Simulation summary

[r²SCAN] CsLuC₂O₆ (C2/c), +1% uniaxial deformation along [100]: longest distance from O to its first shell of neighbours = 1.290 Å, mean transverse strain = -0.309 %
[r²SCAN] monoclinic nickel tungstate, +3% uniaxial deformation along [100] (remark: not the ground state): longest distance from O to its first shell of neighbours = 2.121 Å, mean transverse strain = -0.880 %